Simulation summary

Calculations on hafnium palladium arsenide (HfPd₅As) [P4/mmm, #123] with r2SCAN yield a size of the As NMR quadrupolar coupling C_Q of 51.1 MHz and a highest nuclear quadrupole resonance frequency of arsenic of 25.5 MHz.
With r2SCAN, we obtain for TiV₄Mn intermetallic [C2/m, #12] a size of the Mn NMR quadrupolar coupling C_Q of 3.92 MHz and a highest nuclear quadrupole resonance frequency of manganese of 1.17 MHz.
Calculations on calcium nickel zinc silicide (CaNiZnSi₂) [I4̄m2, #119] with r2SCAN yield a size of the Ni NMR quadrupolar coupling C_Q of 1.78 MHz, a highest nuclear quadrupole resonance frequency of nickel of 0.892 MHz, a V_zz at the Zn nucleus of -0.91 ×10²¹ V/m², an asymmetry parameter η of the Zn EFG tensor of 0.00, a size of the Zn NMR quadrupolar coupling C_Q of 2.67 MHz and a highest nuclear quadrupole resonance frequency of zinc of 0.802 MHz.
With r2SCAN+rVV10, we obtain for C₁₁H₇Cl₂NS [P2₁, #4] a size of the S NMR quadrupolar coupling C_Q of 37.9 MHz and a highest nuclear quadrupole resonance frequency of sulfur of 21.0 MHz.
With r2SCAN, we obtain for Ta₂Ni₂Ru intermetallic [P4/mbm, #127] a size of the Ni NMR quadrupolar coupling C_Q of 33.1 MHz, a highest nuclear quadrupole resonance frequency of nickel of 17.1 MHz, a V_zz at the Ru nucleus of 4.95 ×10²¹ V/m², an asymmetry parameter η of the Ru EFG tensor of 0.00, a size of the Ru NMR quadrupolar coupling C_Q of 55.0 MHz and a highest nuclear quadrupole resonance frequency of ruthenium of 16.5 MHz.
Calculations on Ba(OCN)I [Pnma, #62] with r2SCAN yield a size of the N NMR quadrupolar coupling C_Q of 0.449 MHz, a highest nuclear quadrupole resonance frequency of nitrogen of 0.360 MHz, a V_zz at the I nucleus of -3.30 ×10²¹ V/m², an asymmetry parameter η of the I EFG tensor of 0.28, a size of the I NMR quadrupolar coupling C_Q of 54.9 MHz and a highest nuclear quadrupole resonance frequency of iodine of 16.2 MHz.
With r2SCAN+rVV10, we obtain for potassium ytterbium bismuth antimonide (K₂Yb₂BiSb) [P4mm, #99] a size of the Sb NMR quadrupolar coupling C_Q of 57.3 MHz and a highest nuclear quadrupole resonance frequency of antimony of 17.2 MHz.
Calculations on SrRuAl11 [C2/m] with r2SCAN yield a size of the Ru NMR quadrupolar coupling C_Q of 10.0 MHz and a highest nuclear quadrupole resonance frequency of ruthenium of 2.78 MHz.
Calculations on La3CoBi [Cmmm] with r2SCAN+rVV10 yield a size of the Bi NMR quadrupolar coupling C_Q of 105 MHz and a highest nuclear quadrupole resonance frequency of bismuth of 17.1 MHz.
With r2SCAN, we obtain for ScNiRh₄In₂ intermetallic [P4/mmm, #123] a size of the Ni NMR quadrupolar coupling C_Q of 33.8 MHz, a highest nuclear quadrupole resonance frequency of nickel of 16.9 MHz, a V_zz at the Rh nucleus of 1.02 ×10²¹ V/m² and an asymmetry parameter η of the Rh EFG tensor of 0.29.
With r2SCAN+U+rVV10, we obtain for ZrTiBr4 [Cm] a size of the Ti NMR quadrupolar coupling C_Q of 18.1 MHz and a highest nuclear quadrupole resonance frequency of titanium of 3.88 MHz.
With r2SCAN+U+rVV10, we obtain for potassium indium vanadium chloride (K₂InVCl₆) [P1̄, #2] a size of the In NMR quadrupolar coupling C_Q of 49.7 MHz, a highest nuclear quadrupole resonance frequency of indium of 7.70 MHz, a V_zz at the V nucleus of -8.58 ×10²¹ V/m², an asymmetry parameter η of the V EFG tensor of 0.30, a size of the V NMR quadrupolar coupling C_Q of 10.8 MHz and a highest nuclear quadrupole resonance frequency of vanadium of 2.29 MHz.
Calculations on cesium sodium thorium telluride (CsNaThTe₃) [P2₁/m, #11] with r2SCAN+rVV10 yield a size of the Na NMR quadrupolar coupling C_Q of 0.547 MHz, a highest nuclear quadrupole resonance frequency of sodium of 0.276 MHz, a V_zz at the Th nucleus of 11.3 ×10²¹ V/m², an asymmetry parameter η of the Th EFG tensor of 0.72, a size of the Th NMR quadrupolar coupling C_Q of 850 MHz and a highest nuclear quadrupole resonance frequency of thorium of 236 MHz.
Calculations on TaCo3B2 [P6/mmm] with r2SCAN yield a size of the Co NMR quadrupolar coupling C_Q of 2.68 MHz, a highest nuclear quadrupole resonance frequency of cobalt of 0.539 MHz, a V_zz at the B nucleus of -0.80 ×10²¹ V/m², an asymmetry parameter η of the B EFG tensor of 0.00, a size of the B NMR quadrupolar coupling C_Q of 0.785 MHz and a highest nuclear quadrupole resonance frequency of boron of 0.393 MHz.
With r2SCAN, we obtain for TiSi2-type TiGe₂ a size of the Ge NMR quadrupolar coupling C_Q of 49.8 MHz and a highest nuclear quadrupole resonance frequency of germanium of 8.17 MHz.
With r2SCAN+rVV10, we obtain for zirconium niobium selenide (Zr₃NbSe₈) [R3̄m, #166] a size of the Nb NMR quadrupolar coupling C_Q of 32.6 MHz and a highest nuclear quadrupole resonance frequency of niobium of 5.44 MHz.
Calculations on Zr₂TiIr₂ intermetallic [Immm, #71] with r2SCAN yield a size of the Ti NMR quadrupolar coupling C_Q of 51.8 MHz and a highest nuclear quadrupole resonance frequency of titanium of 10.7 MHz.
Calculations on potassium sodium zinc germanide (KNa₃Zn₂Ge₂) [Pm, #6] with r2SCAN yield a size of the Zn NMR quadrupolar coupling C_Q of 40.1 MHz and a highest nuclear quadrupole resonance frequency of zinc of 12.0 MHz.
Calculations on RbLa₂CuSe₃S [Cmcm, #63] with r2SCAN+rVV10 yield a size of the La NMR quadrupolar coupling C_Q of 8.59 MHz, a highest nuclear quadrupole resonance frequency of lanthanum of 1.69 MHz, a V_zz at the Cu nucleus of -2.17 ×10²¹ V/m², an asymmetry parameter η of the Cu EFG tensor of 0.77, a size of the Cu NMR quadrupolar coupling C_Q of 11.6 MHz and a highest nuclear quadrupole resonance frequency of copper of 6.33 MHz.
With r2SCAN, we obtain for rubidium sodium cadmium oxide (RbNaCd₃O₄) [Cm, #8] a size of the Na NMR quadrupolar coupling C_Q of 4.41 MHz and a highest nuclear quadrupole resonance frequency of sodium of 2.27 MHz.
With r2SCAN, we obtain for calcium magnesium plutonium nitride (Ca₂Mg₂PuN₄) [C2/m, #12] a size of the Mg NMR quadrupolar coupling C_Q of 10.7 MHz and a highest nuclear quadrupole resonance frequency of magnesium of 3.08 MHz.
With r2SCAN, we obtain for TaNbMnRu [P4mm] a size of the Nb NMR quadrupolar coupling C_Q of 0.622 MHz, a highest nuclear quadrupole resonance frequency of niobium of 0.104 MHz, a V_zz at the Mn nucleus of 0.89 ×10²¹ V/m², an asymmetry parameter η of the Mn EFG tensor of 0.00, a size of the Mn NMR quadrupolar coupling C_Q of 7.07 MHz and a highest nuclear quadrupole resonance frequency of manganese of 2.12 MHz.
With r2SCAN, we obtain for Ti2NbIr5 [Pbam] a size of the Nb NMR quadrupolar coupling C_Q of 37.8 MHz and a highest nuclear quadrupole resonance frequency of niobium of 5.90 MHz.
With r2SCAN, we obtain for HfZrCSe [P6̄m2, #187] a size of the Zr NMR quadrupolar coupling C_Q of 5.74 MHz, a highest nuclear quadrupole resonance frequency of zirconium of 1.72 MHz, a V_zz at the C nucleus of 0.29 ×10²¹ V/m² and an asymmetry parameter η of the C EFG tensor of 0.00.